Calculated properties

amorphous GaZnO_x (Ga/Zn = 2/1), Ga atom (bonded to 4 O; 2.19 Å from the defect) at an O vacancy (charge 0; the missing O was bonded to 3 Ga; nearest metals Ga at 1.5 Å, Ga at 1.9 Å, Ga at 2.2 Å, Ga at 3.1 Å and Zn at 3.4 Å) | r2SCAN (remark: such values missed their lab check; a learned potential made the glass; includes a lasting rearrangement of the glass) | quadrupole coupling C_Q of ⁷¹Ga: 34.1 MHz | field-gradient asymmetry η: 0.20
amorphous oxide with a metal composition of In:Ga:Zn = 1:4:1, Ga atom (neighbours O at 1.81, 1.85 and 1.87 Å; H at 1.63 Å; nearest metal Ga at 3.00 Å; 1.63 Å from the defect) at an O vacancy holding two H (charge +2; as one H on metal and a hydroxyl; the missing O was bonded to 3 Ga and 1 Zn; nearest metals Ga at 1.8 Å, Ga at 2.0 Å, Ga at 2.4 Å, Zn at 2.7 Å and Ga at 3.5 Å) | LAK on r2SCAN geometries (remark: such values missed their lab check; a learned potential made the glass) | quadrupole coupling C_Q of ⁷¹Ga: -18.5 MHz | field-gradient asymmetry η: 0.47
amorphous Ga-Zn oxide (Ga:Zn = 5:1), Ga atom (with a share of the trapped electrons; neighbours O at 1.83, 1.88 and 1.93 Å; nearest metal Ga at 2.45 Å; 1.48 Å from the defect) at an O vacancy with one H 2.1 Å away (charge -1; as H on metal; the missing O was bonded to 3 Ga; the metals nearest to the vacant site are Ga at 1.5 Å, Ga at 1.6 Å, Ga at 2.1 Å, Ga at 3.2 Å and Zn at 3.3 Å) | LAK on r2SCAN geometries (remark: such values missed their lab check; a learned potential made the glass; metals trap two of the electrons) | quadrupole coupling C_Q of ⁷¹Ga: 20.4 MHz | field-gradient asymmetry η: 0.57
amorphous GaZnO_x (Ga/Zn = 1/1), Ga atom (bonded to 5 O at 1.85 to 2.18 Å), defect-free quenched configuration #5 | HSE06 on r2SCAN geometries (remark: such values missed their lab check; a learned potential made the glass) | quadrupole coupling C_Q of ⁷¹Ga: -18.1 MHz
Ga2O3 in the amorphous state, Ga atom (bonded to 4 O; 3.26 Å from the defect) at interstitial H (charge -1; as H on metal; nearest metals Ga at 1.6 Å, Ga at 2.5 Å, Ga at 3.0 Å, Ga at 3.2 Å and Ga at 3.3 Å) | HSE06 on r2SCAN geometries (remark: such values missed their lab check; a learned potential made the glass; usually not the lowest form at this charge; includes a lasting rearrangement of the glass) | quadrupole coupling C_Q of ⁷¹Ga: 5.9 MHz